Calculated properties

| Compound | Space group | Functional | Softest optical mode frequency at q = 0 (negative if unstable) [1/cm] |
|---|---|---|---|
| InGa7Se7S | P3m1 | PET-OMAD-S+D3(BJ) (machine-learned potential) | 15.11 |